Calculations on a lithium atom occupying a tantalum lattice site (Li_Ta) in β-TaNO (P21/c) (1 out of 8) with DFT (LDA) (remark: doubtful: it includes the strain energy of another functional's geometry) yield a substitution energy of 6.84 eV.
With DFT (r2SCAN), we obtain for Si substituting for Al (site 1 of 3) in Ag5Al3 (R3m) (1 in 12) a substitution energy of 0.61 eV.
Calculations on an antimony atom occupying a zinc lattice site (Sb_Zn) in orthorhombic ZnBeS2 (Pna21) (1 out of 8) with hybrid DFT (HSE06) yield a substitution energy of 4.15 eV.
With PET-MAD-S 1.6 (machine-learned potential), we obtain for W substituting for Ta (site 4 of 5) in Ta7Mo (Pmmm) (1 in 28) a substitution energy of 0.00 eV.
Calculations on a silicon atom occupying a cobalt lattice site (Si_Co) in L12 Co3Ta (1 out of 24) with DFT (PBEsol) yield a substitution energy of -0.98 eV.
Calculations on a cobalt atom occupying a platinum lattice site (Co_Pt) (next to 4 Pt and 8 Ti) in orthorhombic Pt3Ti5 (Cmmm) (1 out of 12) with r²SCAN+rVV10 yield a substitution energy of 1.59 eV.
With DFT (PBEsol), we obtain for As substituting for S in MnNi3S4 (P-43m) (1 in 16) a substitution energy of 1.05 eV.
Calculations on a rhenium atom occupying a tungsten lattice site (Re_W) in tetragonal W2B (I4/mcm) (1 out of 16) with r²SCAN+SOC yield a substitution energy of 0.11 eV.
With HSE06+D3(BJ), we obtain for a bismuth atom occupying a hafnium lattice site (Bi_Hf) in monoclinic HfCl2Br2 (P2/c) (1 out of 6) a substitution energy of 5.97 eV.
Calculations on a strontium atom occupying a silver lattice site (Sr_Ag) in L12 InAg3 (1 out of 24) with r²SCAN-L (remark: doubtful: it includes the strain energy of another functional's geometry) yield a substitution energy of 0.01 eV.
Calculations on an arsenic atom occupying a tellurium lattice site (As_Te) in triclinic AlGaZnSe3Te (P1) (1 out of 5) with r²SCAN+D3(BJ)-ATM (remark: doubtful: it includes the strain energy of another functional's geometry) yield a substitution energy of 1.15 eV.
Calculations on a nitrogen atom occupying an oxygen lattice site (N_O) (site 4 of 4) in triclinic RbSO4F (P-1) (1 out of 16) with r²SCAN+rVV10 (remark: doubtful: it includes the strain energy of another functional's geometry) yield a substitution energy of 2.00 eV.
Calculations on Cs substituting for K (site 2 of 2) in K4Zr5O12 (P-3m1) (1 in 8) with hybrid DFT (HSE06) yield a substitution energy of 0.84 eV.
With rev-vdW-DF2, we obtain for a nickel atom occupying a tantalum lattice site (Ni_Ta) (site 2 of 2) in 6R-TaS2 (1 out of 8) a substitution energy of 3.12 eV.
Calculations on an aluminum atom occupying a silicon lattice site (Al_Si) in cubic Sc3SiC (Pm-3m) (1 out of 7) with DFT (r2SCAN) yield a substitution energy of 0.25 eV.
Calculations on a fluorine atom occupying a nitrogen lattice site (F_N) in cubic CrN (1 out of 16) with OFR2 (remark: not the ground state; doubtful: it includes the strain energy of another functional's geometry) yield a substitution energy of -1.36 eV.
Calculations on a bromine atom occupying a tellurium lattice site (Br_Te) (5-fold site) in orthorhombic Sc3Te4 (Cmmm) (1 out of 16) with PET-MAD-S 1.6 (machine-learned potential) yield a substitution energy of 0.09 eV.
Calculations on Cd substituting for Bi in Zn2BiVO6 (P-1) (1 in 4) with hybrid DFT (HSE06) yield a substitution energy of 2.37 eV.
Calculations on a manganese atom occupying a scandium lattice site (Mn_Sc) (site 2 of 2) in rhombohedral Sc4Ba3O9 (R-3m) (1 out of 12) with hybrid DFT (HSE06) yield a substitution energy of 4.66 eV.
Calculations on Te substituting for I (next to 1 Ca and 2 Sr) in SrCaI4 (P2/m) (1 in 16) with r²SCAN+D3(BJ) yield a substitution energy of 2.62 eV.
Calculations on a cadmium atom occupying an aluminum lattice site (Cd_Al) in tetragonal AlCu2Ta (P4mm) (1 out of 8) with hybrid DFT (HSE06) yield a substitution energy of 1.43 eV.
With DFT (r2SCAN), we obtain for a lutetium atom occupying a barium lattice site (Lu_Ba) in tetragonal RuBa2N2 (I4/mmm) (1 out of 10) a substitution energy of -0.54 eV.
Calculations on a copper atom occupying a ruthenium lattice site (Cu_Ru) in tetragonal Ru2SrGeAs (I4mm) (1 out of 10) with r²SCAN+rVV10 yield a substitution energy of 0.62 eV.
With hybrid DFT (HSE06), we obtain for a selenium atom occupying a bromine lattice site (Se_Br) in tetragonal TiTlCs2Br6 (I4/mmm) (1 out of 18) a substitution energy of 1.39 eV.
With r²SCAN+rVV10, we obtain for a platinum atom occupying a palladium lattice site (Pt_Pd) in orthorhombic PdMg2O4 (Cmmm) (1 out of 4) a substitution energy of -0.24 eV.
With hybrid DFT (HSE06), we obtain for a nickel atom occupying a manganese lattice site (Ni_Mn) in tetragonal Pt3MnY2Si4 (P-4m2) (1 out of 4) (remark: doubtful: it includes the strain energy of another functional's geometry) a substitution energy of -8.03 eV.
With DFT (r2SCAN), we obtain for a silicon atom occupying a phosphorus lattice site (Si_P) (site 2 of 5) in monoclinic In6P5As (Pm) (1 out of 10) a substitution energy of 1.90 eV.
Calculations on a bismuth atom occupying a silicon lattice site (Bi_Si) in orthorhombic Cu2SiSe3 (Cmc21) (1 out of 6) with DFT (PBEsol) yield a substitution energy of 1.15 eV.
Calculations on a tin atom occupying an antimony lattice site (Sn_Sb) in tetragonal Na2FrSbS4 (I-42m) (1 out of 4) with BEEF-vdW (remark: doubtful: it includes the strain energy of another functional's geometry) yield a substitution energy of 0.53 eV.
With hybrid DFT (HSE06), we obtain for Cd substituting for Cu in Sc4AgCu (P4/mmm) (1 in 4) a substitution energy of 0.04 eV.
Calculations on a strontium atom occupying a lanthanum lattice site (Sr_La) (site 1 of 3) in rhombohedral Y3La5S8 (R-3m) (1 out of 10) with vdW-DF3-opt2 yield a substitution energy of 0.19 eV.
Calculations on a vanadium atom occupying a tin lattice site in NiAs-type SnPt (P63/mmc) (1 out of 16) with PET-OMat-S (machine-learned potential) yield a substitution energy of 1.62 eV.